Computed values

| Crystal | Space group | Case | Theory | Remark | Result |
|---|---|---|---|---|---|
| InGaZnO4 with an amorphous structure | - | Zn atom (neighbours O at 1.90, 1.97 and 2.03 Å; H at 1.71 Å; nearest metal Ga at 2.93 Å; 1.71 Å from the defect) at an O vacancy holding two H (charge 0; as two H on metals; the missing O was bonded to 2 In, 1 Ga and 1 Zn; nearest metals In at 2.1 Å, Zn at 2.2 Å, Ga at 2.3 Å, In at 2.6 Å and Zn at 3.0 Å) | r2SCAN meta-GGA | not checked against measurements; a learned potential made the glass; with the core hole its sign may differ | initial-state Zn 1s binding energy relative to the average for zinc in the defect-free film 0.74 eV; initial-state contribution to the Zn 1s binding energy shift, referenced to the same atom with no defect present 0.65 eV |
| Pca2_1 Hf0.5Zr0.5O2 (111) slab in vacuum (6 cation layers) | - | polar axis: c, ordering: alternate Hf and Zr planes, adsorbates: none | r²SCAN on r²SCAN+rVV10 geometries | not checked against measurements | bulk energy of the parent phase with respect to monoclinic P21/c bulk 54.6 meV per cation; vacuum level on the side the polarization points toward minus that on the opposite side -2.31 eV |
| tungsten disilicide (WSi2) | I4/mmm, tetragonal | C11b crystal stretched along [001] under a constant background P = −2 GPa, stress and strain given as increments from the hydrostatic state, all other stress increments relaxed to zero | RPBE | not checked against measurements; in r2SCAN an instability sets in before the peak | ideal tensile strength (first maximum of the true stress) 32.3 GPa; engineering tensile strain at peak stress 17.5 % |
| nitrogen substituting for oxygen in amorphous indium zinc oxide with In:Zn = 1:2 | - | O site coordinated by two Zn (2.00, 2.09 Å) and two In (2.08, 2.09 Å) in the pristine host | DD-PBE0 | a learned potential made the glass; not checked against measurements, and a related check on crystals missed; one site in one model; may include the glass's own relaxation | transition level (+1/-1) below Ec 0.64 eV; transition level (+1/-1) above Ev 2.14 eV |
| gas-phase ion-pair formation e⁻ + LaCl2(NHMe) → LaCl2⁻ + NHMe⁺ (rearranged) + e⁻ | - | - | CCSD(T)//ωB97X-D3(BJ) | not checked against measurements | Eth (thermochemical, 0 K) 8.48 eV |
| gaseous CF3CH2CHF2⁻ | - | doublet, rearranged, anion of: 1,1,1,3,3-pentafluoropropane | ωB97X-D3(BJ) | the ion is at best metastable | ZPE 1.563 eV |
| gas-phase oxidative addition Rh(acac)(cod) + HCl → RhH(acac)(cod)Cl | - | acac: acetylacetonate, cod: 1,5-cyclooctadiene | ωB97M-V//ωB97X-D3(BJ) | this method missed its lab check on activation energies | enthalpy of the singlet transition state relative to the separated reactants at 298 K 58.5 kJ mol⁻¹ |
| the gas-phase ligand exchange NbCl5 + SiH3N(CH3)2 → Nb(N(CH3)2)Cl4 + SiH3Cl | - | - | r²SCAN-D4//ωB97X-D3(BJ) | not checked against measurements | enthalpy of the singlet transition state relative to the separated reactants at 298 K 20.7 kJ mol⁻¹ |
| zinc blende GaN with Nd on 4.17% of the cation sites | - | stress-free, one quasi-random Ga46Nd2N48 cell | HSE06 on r²SCAN+rVV10 geometries | not checked against measurements | relative energy (wurtzite phase = 0) 25.1 meV per formula unit |
| amorphous Al2O3 surface at a coverage of 7.2 OH per nm² | - | C atom (bonded to H, O and 2 C) of intact adsorbed iPrOH, adsorbed at an areal density of 0.90/nm² | PBEsol ΔSCF on r²SCAN+rVV10 geometries | one small patch, and a learned potential made the glass; the surface is metastable, as it has a lower form | C 1s BE (vs. E_vac of the adsorbate-free surface, one-point calibration to experiment) 292.50 eV |
| electron-attachment-induced fragmentation of vapor-phase RuI(CO)3 into Ru(CO)3⁻ and neutral I | - | - | CCSD(T)//ωB97X-D3(BJ) | not checked against measurements | Eth (thermochemical, 0 K) 0.62 eV |
| single Ru atom on freestanding 1T-PtS2 monolayer with two S vacancies at nearest sites on opposite faces | - | - | rev-vdW-DF2 on r²SCAN+rVV10 geometries | the same calculation in r2SCAN+rVV10 missed its lab check; the empty opening is metastable; a lower state that displaces an atom of the sheet isn't counted | depth of the deepest binding site below the free-atom energy (positive if bound) 4.85 eV; energy change from an adatom on the pristine sheet to the most stable site -1.20 eV |
| La-doped wurtzite Al0.67Sc0.33N with La on 2.08% of cation sites | - | cell and ions relaxed to zero stress, single Al31Sc16LaN48 SQS cell | HSE06 on r²SCAN+rVV10 geometries | this method missed its lab check | calculated bandgap energy (counting any defect levels) 4.43 eV |
| perovskite SrTiO3 with 2 Sn for Ti in 8 formula units | - | one quasi-random cell, stress-free, space group Cc, pseudocubic axes a ≤ b ≤ c | DFT (PBEsol) | the same calculation in PBEsol on the r2SCAN+rVV10 structure missed its lab check | optical relative permittivity parallel to a 5.42; high-frequency dielectric constant along b 5.54; ε∞ (E ∥ c) 5.54 |
| [Fe(C2H3N3)(H2O)5]³⁺(aq) | - | octahedral, sextet, ligand bound by 1 ring N, protonated at ring N; ligand, in any protonation state: 1,2,3-triazole | ωB97M-V/SMD//B3LYP-D4 with 12 explicit outer waters | - | total IAO charge on the outer water molecules 0.92 e |
| amorphous HfO2 | - | reaction Hf-O + HF → Hf-F + H-O of one molecule with one Hf-O bond, at one 2.17 Å bond picked as typical, with the attacked Hf bonded to 7 O, and the leaving O to 4 Hf at angles of 101°, 106° and 130° to the bond | PBE0-D3(BJ) on r²SCAN+rVV10 geometries | a learned potential made the glass | calculated HOMO–LUMO gap at Γ of the initial molecule-free cell 6.33 eV |
| amorphous In-Ga-Zn oxide (In:Ga:Zn = 2:1:1) | - | O atom (bonded to 3 In and 1 Ga at 1.96 to 2.35 Å), defect-free, quenched sample 1 | r2SCAN meta-GGA | such values missed their lab check; a learned potential made the glass | ¹⁷O NMR quadrupolar coupling parameter C_Q 3.66 MHz; asymmetry parameter η of the electric field gradient tensor 0.41 |
| amorphous Si3N4 with 4.3 NH2 and 4.3 NH per nm² | - | reaction N-H* + Mo(cht)(CO)3 → N-Mo(CO)3(cht·H)* (Mo(cht)(CO)3 = tricarbonyl(cycloheptatriene)molybdenum), 1.16 nm² cell, gas at 10 Pa | transition-state theory on rev-vdW-DF2//r²SCAN+rVV10 | this method missed its lab check on sticking probabilities; a higher saddle may lie on the way; a lower path may exist; its edge-sharing tetrahedra may be unusually reactive; one patch of a glass that a learned potential made; the product can fall back, so it assumes a further step that takes 1 s; the slab has a lower form; with estimated vibrations | log10 of the net rate per site in s⁻¹ at 150 °C, ignoring competing reactions -20.2; log10 of the net rate per site in s⁻¹ at 250 °C, ignoring competing reactions -19.2; log10 of the net rate per site in s⁻¹ at 350 °C, ignoring competing reactions -18.5; log10 of the net rate per site in s⁻¹ at 450 °C, ignoring competing reactions -18.0 |
| niobium atom replacing tungsten next to a missing sulfur atom in a free-standing 2H-WS2 monolayer | - | - | HSE06 hybrid DFT | the spin is unsure; such sites, shapes and spins missed their lab check | M_tot (spin only, q = +1) 0.0 Bohr magnetons |
| the aqueous cleavage of the Si-H bond of SiH2(SiH3)-H (a cluster model of silicon) by water | - | 3 further explicit waters, in pure water, direct path with no adduct | LC-ωPBE-D3(BJ)/SMD//B3LYP-D4 | this method missed its lab check | relative Gibbs energy of the pre-reactive complex (25 °C, separated reactants as zero) 18.7 kJ mol⁻¹; relative Gibbs free energy of the TS for Si–O formation, Si–H cleavage and 4 H transfers at 25 °C (separated reactants = 0) 127.1 kJ mol⁻¹; product-complex free energy at 25 °C, referenced to the free reactants -30.6 kJ mol⁻¹ |
| Mo | Im-3m | coherent twin boundary on (112), under 2% compressive biaxial strain in the plane | r2SCAN meta-GGA | rough | normal displacement across the fault (positive for expansion) 0.08 Å |
| W | Im-3m | in biaxial tension in (111), equal strains in the plane, free along its normal | r2SCAN meta-GGA | - | stiffness of the softest long-wavelength acoustic mode at 10% biaxial strain 47.9 GPa |
| reaction Ti(CH3CH(CH2)CH3)(N(CH3)2)2Cl* → Ti(N(CH3)2)2Cl* + CH3CH(CH2)CH3* on Al-terminated Al3Ti(110) | - | - | optB88-vdW//rev-vdW-DF2 | the same calculation in rev-vdW-DF2 missed its lab check | ETS − EIS, with the adsorbed reactant as initial state 0.53 eV |
| bilayer of MoSSe (Se-Mo-S from the bottom) on WSe2 in AbA AbA stacking | - | stacking order: bottom → top, anions: uppercase, in-plane lattices: strained to match | DFT-LDA | not checked against measurements | total energy relative to the AbA BcB configuration 67.42 meV per unit cell; d_int (distance between the layers' facing atomic planes) 3.817 Å; electrostatic potential jump from the vacuum below to the vacuum above -722.4 mV |
| monoclinic P21/c Hf0.5Zr0.5O2 doped with 12.5% Te on the cation sites | - | cell and ions relaxed to zero stress, single Hf14Zr14Te4O64 SQS cell | DFT (PBEsol) | not checked against measurements | mean electronic dielectric constant 5.44 |
| O2 molecule at an interstitial site in amorphous InGaZnO with an In:Ga:Zn ratio of 5:1:3 | - | at a site beside a void where it rests at charge 0 as a triplet O2 molecule, with O bonded to Zn at 2.47 Å, In at 2.64 Å, and O bonded to Zn at 2.40 Å, Fermi level at the conduction band minimum, against O2 gas | r2SCAN meta-GGA | a learned potential made the glass; not checked against measurements, and a related check on crystals missed; without dispersion; one site in one model; in a larger cell the conduction band may take its electrons | defect formation energy E^f[X^q] for q = -2 0.34 eV |
| H/Si(100)-(2×1) with H-Si-Si-H dimers | - | etch step (*Si)2(*SiH)Si(NH2) + H2O(g) → (*Si)2Si(NH2)(OH) + *SiH2 (H2O breaking the Si-Si dimer bond), in-plane cell area of 1.18 nm² | transition-state theory on r²SCAN+rVV10 | this method missed its lab check on barriers | base-10 logarithm of the reaction rate in s⁻¹ per unoccupied site, starting from the gaseous reactant at 1 Torr and 25 °C -15.1; base-10 logarithm of the reaction rate in s⁻¹ per unoccupied site, starting from the gaseous reactant at 1 Torr and 250 °C -7.8; base-10 logarithm of the reaction rate in s⁻¹ per unoccupied site, starting from the gaseous reactant at 1 Torr and 600 °C -3.8; log10(k/s⁻¹) for barrier crossing from the adsorbed state at 25 °C -9.7; log10(k/s⁻¹) for barrier crossing from the adsorbed state at 250 °C -0.4; log10(k/s⁻¹) for barrier crossing from the adsorbed state at 600 °C 4.5 |
| gaseous BeCl | - | name: beryllium monochloride | ωB97X-D3(BJ) | - | Hirshfeld charge on Be 0.21 e; Hirshfeld charge on Cl -0.21 e; Hirshfeld atomic spin population of beryllium 0.95; Hirshfeld atomic spin population of chlorine 0.05 |
| additional O adatom on Ru(0001) already carrying 5.0 O atoms/nm² | - | A = 1.59 nm² | rev-vdW-DF2 | - | smallest bond length between O of the adsorbate and Ru of the surface 1.98 Å |
| single adatom of Ru on Cu(111) with one quarter of its top-layer sites taken by Sb | - | - | transition-state theory on PBEsol with r²SCAN+rVV10's prefactor | not checked against measurements; the adatom is metastable, as it's lower once it enters or rearranges the surface; the added element's arrangement is assumed; the prefactor is assumed, and may be tenfold off | adatom-surface atom exchange rate per path at 25 °C 0.0066 s⁻¹; adatom-surface atom exchange rate per path at 100 °C 5.6 s⁻¹; adatom-surface atom exchange rate per path at 250 °C 12000 s⁻¹; adatom-surface atom exchange rate per path at 400 °C 860000 s⁻¹ |
| free-standing monolayer 1H-MoS2 with Nb in place of one Mo | - | 2D periodic supercell with 81 atoms | HSE06+rVV10 on r²SCAN+rVV10 geometries | - | E_HOMO − E_vac -6.37 eV; energy of the lowest unoccupied state referenced to the vacuum level -6.03 eV |
| Al(N(CH3)2)2(CH3O) adsorbed on Al-terminated Al3Ta(110) | - | - | rev-vdW-DF2 | - | ΔZPVE on adsorption 0.06 eV; adsorption-induced work function change at a coverage of one adsorbate per 1.4 nm² -0.98 eV; highest unscaled harmonic adsorbate frequency ω_max 3026 cm^-1 |